Simulation summary

Compound & System & Functional & Remark & Core-level Zr 3d5/2 binding energy (from the vacuum level of the adsorbate-free surface, calibrated to one measured line) [eV] \\
\hline
hydroxylated monoclinic ZrO2(-111), with 4.5 bridging OH per nm² & surface Zr atom (bonded to 6 O, and to N of the adsorbate; 1.5 Å below the adsorbate-free surface's top heavy atom; one of 2 alike) beside the adsorbed product of the step O-H* + ZrCp(NMe2)3 → O-Zr(C5H5)(NMe2)2* + HNMe2, coverage 0.75 per nm² & HSE06 ΔSCF on r2SCAN+rVV10 geometries & its lab check passed, but had no case like this; its calibration, in a metal, may not carry over; the product may have lower forms; less sure for a transition metal in a compound & 186.07 \\